Simulation summary

When the reaction Sc(SiH₃)Cl₂(g) + e⁻ → Sc(SiH₃)Cl⁺(g, rearranged) + Cl⁻(g) + e⁻ is calculated with r2SCAN-D4//ωB97X-D3(BJ) (remark: not checked against measurements), the thermochemical threshold energy at 0 K is 8.17 eV.

We ran r2SCAN-D4//ωB97X-D3(BJ) on F⁻ production by DEA to gas-phase SiF(SH) with Si(SH) as the neutral fragment (remark: not checked against measurements) and found that its thermochemical threshold energy at 0 K is 2.72 eV.

We ran PBE0-D3(BJ)//ωB97X-D3(BJ) on the gas-phase dissociative electron attachment e⁻ + InMe(iPr) → InMe⁻ + iPr (remark: not checked against measurements) and found that its thermochemical threshold energy at 0 K is 0.47 eV.

We ran ωB97M-V//ωB97X-D3(BJ) on the gas-phase dissociative electron attachment e⁻ + B(OEt) → B + OEt⁻ (remark: not checked against measurements) and found that its thermochemical threshold energy at 0 K is 4.74 eV.

We ran CCSD(T)//ωB97X-D3(BJ) on the gas-phase ion-pair formation e⁻ + SiMe2Br → SiMeBr⁺ + CH3⁻ + e⁻ (remark: not checked against measurements) and found that its thermochemical threshold energy at 0 K is 10.83 eV.

We ran PBE0-D3(BJ)//ωB97X-D3(BJ) on the gas-phase dissociative electron attachment e⁻ + HfCl3(OiPr) → HfCl2(OiPr)⁻ + Cl (remark: not checked against measurements) and found that its thermochemical threshold energy at 0 K is 4.44 eV.

When the gas-phase dissociative ionization e⁻ + (CH2SiCl2)2 → C2H4Cl3Si2⁺ (SMILES Cl[Si]1C[Si](Cl)(Cl)C1) (rearranged) + Cl + 2 e⁻ (parent molecule: 1,1,3,3-tetrachloro-1,3-disilacyclobutane) is calculated with ωB97M-V//ωB97X-D3(BJ) (remark: not checked against measurements), the thermochemical threshold energy at 0 K is 11.90 eV.

When the gas-phase ion-pair formation e⁻ + SnMe3(Me-amd) → SnMe2(Me-amd)⁺ + CH3⁻ + e⁻ (Me-amd: N,N'-dimethylacetamidinato) is calculated with B2GP-PLYP-D3(BJ)//ωB97X-D3(BJ) (remark: not checked against measurements), the thermochemical threshold energy at 0 K is 7.61 eV.

We ran PBE0-D3(BJ)//ωB97X-D3(BJ) on the gas-phase dissociative ionization e⁻ + AlMe2(iPr) → AlMe(iPr)⁺ + CH3 + 2 e⁻ (remark: not checked against measurements) and found that its thermochemical threshold energy at 0 K is 9.44 eV.

When the reaction SiF₂(NH₂)₂(g) + e⁻ → SiF₂(NH₂)(g) + NH₂⁻(g) is calculated with CCSD(T)//ωB97X-D3(BJ) (remark: not checked against measurements), the thermochemical threshold energy at 0 K is 4.34 eV.

We ran r2SCAN-D4//ωB97X-D3(BJ) on the gas-phase ion-pair formation e⁻ + Hf(NMe2)3(OEt) → Hf(NMe2)2(OEt)⁺ + NMe2⁻ + e⁻ (remark: not checked against measurements) and found that its thermochemical threshold energy at 0 K is 8.85 eV.

We ran PBE0-D3(BJ)//ωB97X-D3(BJ) on the reaction Sb(SiH₃)₂(g) + e⁻ → Sb(SiH₃)(g) + SiH₃⁻(g) (remark: not checked against measurements) and found that its thermochemical threshold energy at 0 K is 1.05 eV.

We ran r2SCAN-D4//ωB97X-D3(BJ) on the gas-phase reaction e + BF(NH₂)₂ → B(NH₂)₂ + F⁺ + 2e (remark: not checked against measurements) and found that its thermochemical threshold energy at 0 K is 24.55 eV.

When the gas-phase ion-pair formation e⁻ + InMe3(PH3) → InMe3⁻ + PH3⁺ + e⁻ is calculated with ωB97M-V//ωB97X-D3(BJ) (remark: not checked against measurements), the thermochemical threshold energy at 0 K is 9.91 eV.

When the gas-phase dissociative ionization e⁻ + SbH2(SiMe3) → SbH(SiMe3) + H⁺ + 2 e⁻ is calculated with B2GP-PLYP-D3(BJ)//ωB97X-D3(BJ) (remark: not checked against measurements), the thermochemical threshold energy at 0 K is 16.27 eV.

When F atom elimination from RhF(CO)₃ upon gas-phase electron capture to leave the Rh(CO)₃⁻ anion is calculated with CCSD(T)//ωB97X-D3(BJ) (remark: not checked against measurements), the thermochemical threshold energy at 0 K is 1.98 eV.